Computed values

rSCAN run on YCu3P (space group P4mm) finished: enthalpy of formation = -0.56 eV/atom